Computed values

chalcopyrite-type zinc silicon phosphide was studied in HSE06+D3, where its second-order elastic constant C33 equals 153 GPa, its second-order elastic constant C44 equals 77.7 GPa and its second-order elastic constant C66 equals 75.5 GPa.
B1 calcium oxide was studied in vdW-DF-cx, where its second-order elastic constant C33 equals 232 GPa, its second-order elastic constant C44 equals 76.3 GPa and its second-order elastic constant C66 equals 76.3 GPa. Experimentally, it has a C44 of 81 GPa (NaCl type, single crystal, 298 K).
α-arsenic telluride [C2/m] was studied in revTPSS, where its second-order elastic constant C33 equals 39.4 GPa, its second-order elastic constant C44 equals 37.3 GPa and its second-order elastic constant C66 equals 13.2 GPa.
mullite-type Bi2Ga4O9 was studied in r2SCAN0, where its second-order elastic constant C33 equals 241 GPa, its second-order elastic constant C44 equals 74.8 GPa and its second-order elastic constant C66 equals 84.5 GPa.